Simulation summary

Nb at the Σ7 symmetric tilt grain boundary of bcc Mo with boundary plane (321) and tilt axis [-111], substituting on the most open Mo site, one solute atom per 0.93 nm²
functional: DFT-r2SCAN
remark: this method missed its lab check
segregation energy from substitutional solution in bulk molybdenum (negative when the solute is bound): -0.28 eV